Simulation summary

## Sn4SiGe5 (Cm), neutral Sn vacancy (site 3 of 4), 30-atom cell
r²SCAN results
DOS within ~0.4 eV of E_F: 0.204 states/eV per atom

## KScSeS (C2/m)
r²SCAN results
remark: doubtful
conduction-band effective mass: 0.73 m0

## palmierite-type Ba3Nb2O8 (R-3m), Na substituting for Nb, 1 in 4
r²SCAN results
net spin magnetic moment per cell: 4 μB
largest atomic spin magnetic moment: 0.976 μB

## intermetallic Au₂AgZn (R3̄m)
SevenNet-l3i5 (machine-learned potential) results
formation energy from the elements: -0.1 eV per atom

## Sr2CaAg3 (P-3m1), (10-10) surface, 4.6 Å film
PBEsol results
surface energy γ: 0.6 J/m2

## zinc aluminum gallium selenide Zn₂AlGa₃Se₈ (R3̄m)
PBEsol results
bulk elastic modulus: 71 GPa

## Ga2S2Te (I41md), Ca substituting for Ga, 6.25% Ca
HSE06 results
net spin magnetic moment per cell: 1 μB
largest atomic spin magnetic moment: 0.561 μB

## Zn₁₇BS₁₈ (R3m)
PBEsol results
remark: doubtful: the moment doesn't fit the electron count, so bands are partly filled on this k-mesh
largest atomic spin magnetic moment: 0.073 μB

## Sb₂SeTe₂ (P2/m), sheet, 3 layers
rVV10 results
CBM depth below vacuum: 4.9 eV

## (1 1 1) body-centered cubic strontium surface, 13.5 Å film
r²SCAN+rVV10 results
remark: doubtful: it includes the strain energy of another functional's geometry
surface energy γ: 0.5 J/m2

## titanium silver carbide Ti₄AgC₃ (P6₃/mmc), substitutional B impurity at the C site (site 2 of 2), 16.7% B
WC results
DOS within ~0.4 eV of E_F: 0.547 states/eV per atom

## cesium silver fluoride CsAgF₃ (I4/mcm)
LAK results
DOS within ~0.4 eV of E_F: 0.257 states/eV per atom

## Zr₃Mn₃Ge₂Si, (10-10) film, about 11 Å thick (on the ordered crystal's own axes)
HSE06 results
total magnetic moment per atom: 1.0 Bohr magnetons per atom

## potassium palladium sulfide K₂PdS₂ (Immm), (1 0 0) slab, 9.0 Å film
MACE-MPA-0 (machine-learned potential) results
surface energy γ: 0.7 J/m2

## Hg₆Zn₃Cd₃Se₄Te₈ (C2)
PBEsol results
calculated VBM–CBM gap: 0.0 eV

## intermetallic CoCu (P3m1), substitutional Fe impurity at the Co site (site 4 of 4), 25% Fe
optB86b-vdW results
DOS within ~0.4 eV of E_F: 0.834 states/eV per atom
electron spin polarization in an energy window around E_F: -29.97 %
net spin magnetic moment per cell: 6.827 μB
largest atomic spin magnetic moment: 2.210 μB

## fergusonite lanthanum niobate, substitutional Au impurity at the Nb site, 1 in 4
PBEsol results
remark: doubtful
⟨d⟩ from the doped site to its 4 NNs: 1.995 Å

## WAlO4 (Cmmm), Cd substituting for W, 1 in 4
r²SCAN results
unit cell dimension a: 6.384 Å
b: 6.616 Å
cell parameter along the c axis: 2.975 Å
⟨d⟩ from the doped site to its 6 NNs: 2.208 Å
atomic volume change ΔΩ/Ω_0: 5.385 %

## CoPtPdCu (P4mm), Ni substituting for Co, 1 in 8
PBEsol results
remark: doubtful
net spin magnetic moment per cell: 19.08 μB

## ZrSnGeSiO8 (P1)
PBEsol results
formation energy from the elements: -2.3 eV per atom

## InGa₃TeSe₃ (P3m1), substitutional Cl impurity at the Se site (site 2 of 3), 1 in 12
HSE06+D3(BJ) results
remark: doubtful
calculated maximum gap around the Fermi energy: 0.533 eV
net spin magnetic moment per cell: 0.000 μB
largest atomic spin magnetic moment: 0.000 μB

## niobium monosulfide (NbS) (P3̄m1)
HSE12s results
DOS within ~0.4 eV of E_F: 0.501 states/eV per atom

## MgYCu2 (Fm-3m), (110) surface, 7.0 Å film
r²SCAN+D3(BJ)+SOC results
remark: doubtful
DOS within ~0.2 eV of E_F: 0.582 states/eV per atom

## LaYGa2 (P4/mmm), Sn substituting for Ga, 1 in 16
r²SCAN+SOC results
DOS within ~0.4 eV of E_F: 0.492 states/eV per atom